DyNi2Ge2 (I4/mmm): theory against experiment

Lattice constant a. In the lab it is 4.035 Å (CeAl2Ga2 type). Calculations give 4.026 Å with PBEsol.

Lattice constant c. In the lab it is 9.758 Å (CeAl2Ga2 type). Calculations give 9.665 Å with PBEsol.